Computed values

According to PET-OMAD-S (machine-learned potential), Na2Zn2AsP [P-4m2, #115] has a V/N of 19.3 Å3/atom.
At the r2SCAN level, ZrW2TiC4 [C2/m, #12] shows a V/N of 10.9 Å3/atom.
At the PBEsol level, Hf2RuGe [P21/m, #11] (remark: without LO-TO splitting) shows an ω_max(Γ) of 220 cm⁻¹.
According to r2SCAN, Ta5Al [C2/m] has a Debye temperature derived from elastic moduli of 267.5 K.
At the mBEEF level, MnC18N5H16O4 [P-1, #2] (under uniaxial strain of +3% in the [001] direction) (remark: doubtful) shows an effective mass of electrons of 3.05 m₀.
At the HSE06 level, La2NOCl [P3m1, #156] (remark: doubtful: it includes the strain energy of another functional's geometry) shows an E_f of -2.65 eV atom⁻¹.
According to r2SCAN-L, orthorhombic perovskite potassium metaniobate (sheared by +4.5% between the [001] and [100] axes) (remark: doubtful: the cells may differ in a second way, such as a distortion that only some of them made, so their differences needn't come from the stated change) has an effective mass of electrons of 0.61 m₀.
At the WC level, MnRhZn6 [Fm-3m, #225] shows a density of electronic states g(E) within roughly 0.2 eV on either side of the Fermi level of 0.487 states/eV per atom, a spin polarisation near the Fermi level of -5.24 % and a maximum spin magnetic moment on a single atom of 2.606 μ_B.